First-principles data

GdCe4Rb7S12(131) (#10) by r²SCAN+rVV10 => surface energy 0.44 J/m²